NaLiCdTe2 [P3m1] / DFT-HSE06 / calculated band-gap energy: 1.86 eV
UVC2 [Pnma] / DFT-r2SCAN / L* value: 74 / CIELAB a*: 0.00 / CIE b*: 0.00 / chroma (C*ab): 1
orthorhombic Tl₂PaTaO₈ [#65] / DFT-HSE06 / calculated band-gap energy: 3.05 eV
monoclinic YbGeBr₄ [#10] / r2SCAN+rVV10 shifted to the HSE06 gap / calculated offset of the absorption onset above the band gap: 0.05 eV / lowest photon energy with direct absorption coefficient α_dir ≥ 10 μm⁻¹: 2.22 eV / α_dir(589 nm): 3.4 per μm / ideal solar cell efficiency for a 0.5 μm thick absorber with direct absorption only: 21.6 %
tetragonal SrCu₄Si₂ [#140] / DFT-r2SCAN / reflectivity at 450 nm: 43 % / reflectivity at 550 nm: 39 % / reflectivity at 633 nm: 41 % / reflectivity at 650 nm: 41 %
monoclinic NbS₂I₂ [#12] / r2SCAN+rVV10 / b-axis hole effective mass: 1.5 m₀ / mh* at 9° from [101]: 1.9 m₀ / mh* at 7° from [10−1]: 7.8 m₀
hexagonal La₃MnGaS₇ [#173] / DFT-HSE06 / calculated band-gap energy: 3.04 eV
monoclinic Ba₃Pd₄As₄ [#12] / DFT-r2SCAN / intraband plasma frequency: 2.92 eV / rms band velocity at the Fermi level: 4.00 ×10⁵ m/s / ρλ: 24.4 ×10⁻¹⁶ Ω m² / lowest Drude plasma frequency: 2.12 eV / largest intraband plasma frequency: 3.56 eV / product of bulk resistivity and mean free path (ρ0λ) along the optimal axis: 17.7 ×10⁻¹⁶ Ω m²